Computed values

normal Si-Si bond with 2 extra H atoms near the interface of SiO<sub>2</sub> on the (001) face of Si<sub>0.5</sub>Ge<sub>0.5</sub> strained to Si, Si<sub>0.5</sub>Ge<sub>0.5</sub> side of interface 1, d = 1.6 Å
functional: HSE06 hybrid DFT
remark: one site in one model; one charge is only metastable; the passivant doesn't stay bonded at the defect; the defect moves or rebonds away from this site; includes a wider rearrangement of the stack; its rebonding leaves an atom further out short of a bond; its depth differs with its charge; this method missed its lab check
+1/0 trap level above the Si<sub>0.5</sub>Ge<sub>0.5</sub> valence band edge: -1.79 eV

V_Si near the interface of a pseudomorphic Si<sub>0.5</sub>Ge<sub>0.5</sub> epilayer on Si(001), 7.5 Å into Si from interface 1, 4-fold Si-coordinated site
functional: HISS
remark: one site in one model; the same calculation in HSE06 missed its lab check
0/-1 trap level above the Si<sub>0.5</sub>Ge<sub>0.5</sub> valence band edge: 0.35 eV
-1/-2 trap level above the Si<sub>0.5</sub>Ge<sub>0.5</sub> valence band edge: 0.67 eV